Simulation summary

[PBE+rVV10L] yttrium orthoaluminate (space group Pm-3m), at the lattice parameters of LaAlO3: calculated electronic band gap = 2.7 eV
[MACE-MPA-0 (machine-learned potential)] Bi2GeSeTe3, two-dimensional crystal: mean in-plane stiffness (2D Young's modulus) = 52.42 N/m
[DFT (PBE)] gallium aluminum phosphide (GaAlP2) (space group P3m1) (remark: without LO-TO splitting): highest Γ-point phonon frequency = 429 1/cm
[PET-OMAD-S (machine-learned potential)] Pt-Zn-In compound Pt3Zn3In2 (space group Pmm2): heat of formation = -0.3 eV atom⁻¹